{"formula": "NaAlPO4F", "sg": "C2/c, monoclinic", "case": "neutral interstitial O, pure-element reservoirs, 48-atom supercell", "xc": "HSE06", "formation energy [eV]": 2.48}
{"formula": "V2Cr3", "sg": "I4/mmm, tetragonal", "case": "neutral vanadium-on-Cr antisite (14-fold site), supercell size: 25 atoms, chemical potential limit: V-rich", "xc": "PBEsol", "formation energy [eV]": -0.08}
{"formula": "MgSn4ZnO6", "case": "neutral Zn-on-Sn antisite (site 2 of 4) in a sheet, pure-element reservoirs, 36-atom supercell", "xc": "r²SCAN+D3(BJ)", "formation energy [eV]": 0.37}
{"formula": "RbNaAgSb", "sg": "P2_1/m, monoclinic", "case": "neutral interstitial Rb, pure-element reservoirs, 32-atom supercell", "xc": "revTPSS", "remark": "doubtful: it includes the strain energy of another functional's geometry", "formation energy [eV]": 1.29}
{"formula": "Mg2Ir5CoB2", "sg": "P4/mbm", "case": "neutral Co vacancy, 40-atom cell, from the pure elements", "xc": "N12", "remark": "doubtful: it includes the strain energy of another functional's geometry", "formation energy [eV]": 1.60}
{"formula": "BiSb5Se6Te3", "sg": "P1, triclinic", "case": "neutral Se vacancy defect (site 4 of 6), pure-element reservoirs, 30-atom supercell", "xc": "rVV10", "formation energy [eV]": 1.43}
{"formula": "AgBiOSe", "sg": "P4/nmm, tetragonal", "case": "neutral interstitial Ag, pure-element reservoirs, 32-atom supercell", "xc": "vdW-DF3-opt2", "remark": "doubtful: it includes the strain energy of another functional's geometry", "formation energy [eV]": 1.74}
{"formula": "SrZnSb2", "sg": "I4/mmm", "case": "neutral Sr vacancy, 40-atom cell, from the pure elements", "xc": "PBEsol", "remark": "doubtful", "formation energy [eV]": 3.19}